First-principles data

Nb2V3Tl (Amm2)
functional: PET-OMat-S (machine-learned potential)
modulus of rigidity (Hill average): 42.61 GPa
E_Hill: 116.7 GPa
frequency of the highest optical mode at Γ in the computed cell: 294.1 1/cm
excess enthalpy over a mechanical mixture of Cmmm V5Tl and Cmmm Nb5Tl: 67.27 meV atom⁻¹
ν (Hill average): 0.369
polycrystalline longitudinal elastic wave velocity vl: 4.781 km/s